W$_{2}$Mo$_{3}$ [C2/m, monoclinic], uniaxially strained by -1% along [001]; optB86b-vdW; near-Fermi-level density of states (DOS, window half-width ≈ 0.2 eV): 0.580 states/eV per atom
CaLa$_{2}$SnO$_{6}$ [P2$_{1}$/c, monoclinic]; PBEsol; calculated band-gap energy: 4.07 eV
TiGe2O6 [C222], on the lattice of SnGe2O6; LDA (remark: doubtful); effective mass of electrons: 1.70 m_0
MgZn$_{2}$Te$_{3}$ [P6$_{3}$mc, hexagonal], fixed CdZn$_{2}$Te$_{3}$ cell; r2SCAN; softest optical mode frequency at q = 0 (negative if unstable): 22.02 cm-1
Zn2SSe [P-4m2]; PBEsol; a-axis lattice constant: 3.888 Å; unit cell dimension c: 5.497 Å; crystallographic density D$_{x}$: 4.831 g/cm³; average nearest-neighbour interatomic distance: 2.360 Å; minimum first-shell distance around Zn: 2.338 Å; distance from Zn to its farthest first-shell neighbor: 2.425 Å
TiCrO$_{3}$ [R32, rhombohedral], (0001) plane strained biaxially by +2%; PBE; average volume per atom: 10.4 Å^3/atom
Sc$_{2}$InAlO$_{6}$ [R3, rhombohedral]; PBEsol (remark: doubtful); orientationally averaged effective hole mass (harmonic average): 1.765 m_0
ZrVF$_{6}$ [I4/mmm, tetragonal]; PW91; calculated band-gap energy: 1.08 eV
C, sheet; PBEsol; a-axis lattice constant: 2.459 Å; average nearest-neighbour interatomic distance: 1.419 Å; thickness d from the bottommost to the topmost atom: 0.000 Å
Pb$_{3}$SnO$_{4}$ [P4mm, tetragonal]; HSE03; calculated band-gap energy: 1.46 eV
SiC [P6$_{3}$/mmc, hexagonal]; MACE-MPA-0 (machine-learned potential); ΔE (vs. Cm phase): 228.1 meV atom⁻¹
Y$_{2}$Pt$_{2}$BiSb [R3m, rhombohedral]; MACE-MPA-0 (machine-learned potential); E$_{form}$: -1.13 eV per atom
Cr$_{2}$I$_{2}$ClBr$_{3}$, 2D sheet, under an in-plane biaxial strain of +1%; r2SCAN (remark: doubtful); VBM depth below vacuum: 6.79 eV
LaYOsMg [F$\bar{4}$3m, cubic], fixed LuYOsMg cell; PBEsol; average nearest-neighbour interatomic distance: 2.993 Å; average La-site bond length (8 nearest neighbors): 2.993 Å
cubic Cs$_{2}$AgBiBr$_{6}$; PBE; orientationally averaged effective hole mass (harmonic average): 0.412 m_0
α-SnO; LDA; near-Fermi-level density of states (DOS, window half-width ≈ 0.2 eV): 0.051 states/eV per atom
Ag$_{5}$NiSn$_{2}$ [Pm, monoclinic]; PBEsol; E$_{form}$: -0.01 eV per atom
rock-salt InSb [Fm$\bar{3}$m, cubic], (001) plane strained biaxially by +1%; r2SCAN; calculated band-gap energy: 0.00 eV [expt.: unstrained InSb (sphalerite, F-43m): band gap = 0.18 eV (at Γ)]
Sn$_{2}$BiTaO$_{6}$ [Pmm2, orthorhombic]; r2SCAN+rVV10; crystallographic density D$_{x}$: 7.470 g/cm³; average nearest-neighbour interatomic distance: 2.057 Å; a-axis lattice constant: 3.854 Å; b-axis length: 7.941 Å; unit cell dimension c: 5.254 Å; average Sn-site bond length (6 nearest neighbors): 2.514 Å
wurtzite GaN [P63mc], +2.4% biaxial strain in the (11-20) plane; Stillinger-Weber (force field); energy difference ΔE with respect to the unstrained lattice: 15.70 meV atom⁻¹; mean in-plane normal stress in the tension-positive convention: 8.984 GPa
Zn$_{3}$SeTe$_{2}$ [P3m1, trigonal]; AM05; orientationally averaged effective hole mass (harmonic average): 0.190 m_0; G$_{Hill}$: 25.35 GPa; Hill-averaged Young's modulus: 65.29 GPa; stiffness matrix element C11: 90.26 GPa; stiffness matrix element C12: 33.99 GPa
Al$_{2}$O$_{3}$ [P3$_{1}$21, trigonal]; HSE06@PBE; calculated band-gap energy: 5.38 eV [expt.: Al2O3 (phase not stated): band gap = 8.8 eV (direct)]
InGaN$_{2}$ [P3m1, trigonal], uniaxially strained by -1% along [0001]; revPBE; effective mass of electrons: 0.07 m_0
InGaAl2O6 [No. 8], (010)-plane biaxial strain: +4.5%, cell clamped out of plane; PBE0@PBE; calculated band-gap energy: 4.56 eV
Mg$_{2}$Cd$_{3}$ZnTe$_{6}$ [C222, orthorhombic], uniaxially strained by +0.5% along [100]; r2SCAN; a-axis lattice constant: 6.489 Å; b-axis length: 19.34 Å; unit cell dimension c: 6.423 Å; crystallographic density D$_{x}$: 5.014 g/cm³; average nearest-neighbour interatomic distance: 2.753 Å; minimum first-shell distance around Te: 2.670 Å
BaTiO$_{3}$ [C222$_{1}$, orthorhombic], (001) plane strained biaxially by +0.8%; PBEsol; orientationally averaged effective hole mass (harmonic average): 1.864 m_0; energy difference ΔE with respect to the unstrained lattice: 1.257 meV atom⁻¹; mean in-plane normal stress in the tension-positive convention: 2.216 GPa
IrAu [Pm$\bar{3}$m, cubic]; LDA; calculated band-gap energy: 0.00 eV
BiFe$_{2}$AlO$_{6}$ [R3, rhombohedral], (0001) plane strained biaxially by -1.6%; PBE; effective mass of electrons: 1.75 m_0
W$_{2}$SeTe$_{3}$ [Pm, monoclinic]; r2SCAN+rVV10; near-Fermi-level density of states (DOS, window half-width ≈ 0.4 eV): 0.217 states/eV per atom
TiSnSe$_{3}$Te [P3m1, trigonal]; LDA; near-Fermi-level density of states (DOS, window half-width ≈ 0.2 eV): 0.200 states/eV per atom
cubic ScF$_{3}$; LDA (remark: doubtful); softest optical mode frequency at q = 0 (negative if unstable): 144.5 cm-1
TaTi$_{3}$Zn$_{2}$Si$_{2}$ [Fmm2, orthorhombic]; optB88-vdW; near-Fermi-level density of states (DOS, window half-width ≈ 0.4 eV): 0.644 states/eV per atom